Calculated properties

Formula  Symmetry  Method  Result
C₂₃H₁₄Br₂O  P-1, #2  r2SCAN+rVV10  effective mass m_n* for electrons 3° away from the a axis 2.7 m_0; electron effective mass at 22° from the normal to the ac plane 27 m_0; electron effective mass at 12° from [01−1] 49 m_0
La₃FeSiS₇  P6₃, #173  r²SCAN  m_n* parallel to the (001) plane 1.2 m_0; effective electron mass in the c direction 0.68 m_0
MnSn₂F₁₁  C2, #5  r2SCAN+U  conduction-band effective mass at 11° from the c axis 1.4 m_0; effective mass of electrons at an angle of 11° to the normal of the (100) plane 1.6 m_0; m_e*[010] 2.3 m_0
Rb₂BaNpTe₄  P2/m, #10  r2SCAN+rVV10  m_e*[010] 2.8 m_0; electron effective mass m_e* along the a direction 6.0 m_0
KTaS₅  P2₁/c, #14  r²SCAN  electron effective mass at 5° from [10−1] 2.1 m_0; m_e*[010] 2.6 m_0; electron effective mass at 4° from [101] 3.1 m_0
C12H15N5O5  P-1  r2SCAN+rVV10  conduction-band effective mass at 5° from the c axis 6.0 m_0; electron effective mass at 15° from the normal to the ac plane 6.4 m_0; effective mass of electrons at an angle of 11° to the normal of the (100) plane 18 m_0
Sr3LaTa3O12  R3m  r²SCAN  m_n* parallel to the (001) plane 1.1 m_0; effective electron mass in the c direction 11 m_0
NaInCl3  R3  r2SCAN+rVV10  m_n* parallel to the (001) plane 2.2 m_0; effective electron mass in the c direction 1.8 m_0
C₄H₄O₆Pb  P2₁2₁2₁, #19  r2SCAN+rVV10  electron effective mass m_e* along the a direction 1.4 m_0; m_e*[010] 1.7 m_0; effective electron mass in the c direction 4.8 m_0
As2S3  R-3m  r2SCAN+rVV10  m_n* parallel to the (001) plane 0.20 m_0; effective electron mass in the c direction 3.2 m_0
double perovskite CaMnTi₂O₆  P4₂mc, #105  r2SCAN+U  m_n* parallel to the (001) plane 0.71 m_0; effective electron mass in the c direction 8.1 m_0
Rb₂Li₂CeTe₄  C2/m, #12  r2SCAN+rVV10  m_e*[010] 20 m_0
Rb2BaCu2H6  C2/m  r²SCAN  effective electron mass in the c direction 0.33 m_0; m_e*[010] 0.60 m_0; m_e* (⊥ bc) 1.4 m_0
Li₃BaSr₂BiSb₂  Amm2, #38  r2SCAN+rVV10  electron effective mass m_e* along the a direction 0.15 m_0; effective electron mass in the c direction 0.98 m_0; m_e*[010] 1.1 m_0
Rb₃Cd₂Cl₄F₃  Imm2, #44  r2SCAN+rVV10  effective electron mass in the c direction 0.36 m_0; electron effective mass m_e* along the a direction 0.51 m_0; m_e*[010] 0.62 m_0
Na₂CdGeSe₄  C2, #5  r2SCAN+rVV10  effective mass of electrons at an angle of 2° to the normal of the ab plane 0.22 m_0; m_e*[010] 0.28 m_0; effective mass m_n* for electrons 2° away from the a axis 0.29 m_0
CuAlTeS  I212121  r²SCAN  effective electron mass in the c direction 0.26 m_0; electron effective mass m_e* along the a direction 0.27 m_0; m_e*[010] 0.28 m_0
Na₂CuScF₇  Pnma, #62  r²SCAN  electron effective mass m_e* along the a direction 22 m_0; effective electron mass in the c direction 35 m_0
C₁₀H₆Cl₂N₂S₂  P-1, #2  r2SCAN+rVV10  effective mass of electrons at an angle of 18° to the normal of the ab plane 0.50 m_0; electron effective mass m_e* (16° off the b-axis) 1.6 m_0; effective mass of electrons at an angle of 2° to the normal of the (100) plane 9.2 m_0
Tl₂PbUSe₄  P2/m, #10  r2SCAN+rVV10  electron effective mass at 3° from [10−1] 0.73 m_0; m_e*[010] 2.5 m_0; effective electron mass m*_e (∥ [101]) 9.8 m_0
C₂₂H₁₀F₆  P2₁/c, #14  r2SCAN+rVV10  effective mass of electrons at an angle of 2° to the normal of the ab plane 8.4 m_0; effective mass m_n* for electrons 2° away from the a axis 24 m_0; m_e*[010] 43 m_0
C₁₁H₁₉N₄O₄P  P-1, #2  r2SCAN+rVV10  electron effective mass m_e* (6° off the b-axis) 10 m_0
Cu3NbTe3S  R3m  r2SCAN+rVV10  m_n* parallel to the (001) plane 0.99 m_0; effective electron mass in the c direction 1.2 m_0
C10H9N3O3  P-1  r2SCAN+rVV10  electron effective mass at 19° from [110] 1.9 m_0; electron effective mass at 8° from [1−10] 4.2 m_0; effective mass of electrons at an angle of 2° to the normal of the ab plane 20 m_0